Within r2SCAN+rVV10, Nb2TiZnO8 (space group P2) is found to have a computed lowest direct bandgap of 3.04 eV.
Within DFT-r2SCAN, Hg3KCs4F12 (space group Im-3m) is found to have a largest local moment of 0.12 Bohr magnetons, a magnetic polarization J of 0.03 T and an abs((N_↑ − N_↓)/(N_↑ + N_↓)) at EF of 99 %.
Within r2SCAN+rVV10, orthorhombic silicon(IV) selenide is found to have a shear modulus G of 7 GPa and an elastic modulus (E) of 18 GPa.
TaCu2LiSe4 (space group P-42m) was studied in DFT-HSE06, where its computed lowest direct bandgap equals 2.80 eV.
Within DFT-r2SCAN, Ti2LuN (space group Cmmm) is found to have an atomic volume of 16.0 Å3/atom.
Within DFT-r2SCAN, Bi2WTi4 (space group I4/mcm) (remark: the magnetic order is undecided) is found to have a total magnetic moment per atom of 0.00 Bohr magnetons per atom.
Ga2ZnSc3 (01-14) (space group P-3m1) was studied in DFT-r2SCAN, where its E_surf equals 1.35 J m-2.
Within DFT-r2SCAN, TaTi5C6 (space group C2/m) is found to have a shear modulus G of 210 GPa and an elastic modulus (E) of 502 GPa.